Simulation summary

ordered AlSb<sub>0.5</sub>As<sub>0.5</sub> (#115), B dopant on an As site (B<sub>As</sub>), chemically ordered alloy by hybrid DFT (HSE06) -> d<sub>NN</sub>(B–Al) at q = 0 2.09 Å, Δr(B) from the lattice site, q = 0 0.01 Å, d<sub>NN</sub>(B–Al) at q = -1 2.15 Å, Δr(B) from the lattice site, q = -1 0.05 Å, d<sub>NN</sub>(B–Al) at q = -2 2.10 Å, Δr(B) from the lattice site, q = -2 0.01 Å
zincblende aluminum antimonide, B interstitial (B<sub>i</sub>) by DD-RSH-CAM -> d<sub>NN</sub>(B–Al) at q = -2 2.09 Å